Simulation summary

Formula; Case; Functional; Remark; Result
fcc-Cu(111)/bcc-Ta(110) (4 ML)/fcc-Cu(111) junction; lowest layer named first, shared in-plane supercell holding 14:10:14 surface cells, peak strain 2.1%, angle between close-packed rows across the lower interface 9°, across the upper 9°, metal on the two sides in twinned orientations; DFT (r2SCAN); an idealized interface; "electrons lost per unit area by the lower Cu (Bader analysis, negative if gained) -3.9 e/nm²; σ_Bader(Ta) 7.8 e/nm²; Q_Bader/A of the upper Cu -3.9 e/nm²"
Cu(001)/Ir(001) interface between fcc Cu and fcc Ir; listed from the bottom up, coherent, strained by up to 3.8%, close-packed rows parallel; DFT (r2SCAN); an idealized interface; "electrons lost per unit area by the lower Cu (Bader analysis, negative if gained) 2.2 e/nm²; Q_Bader/A of the upper Ir -2.2 e/nm²"
the fcc Cu(111) / fcc Rh(111) junction; the lowest in energy of 3 small samples, listed from the bottom up, matched at 13:12 surface cells, strained by up to 1.1%, each crystal's close-packed rows turned from the last one's by 16°, with about 25% of the atoms exchanged at random between the two interfacial planes; DFT (r2SCAN); the mixing is imposed, and needn't be stable; "electrons lost per unit area by the lower Cu (Bader analysis, negative if gained) 2.4 e/nm²; Q_Bader/A of the upper Rh -2.4 e/nm²"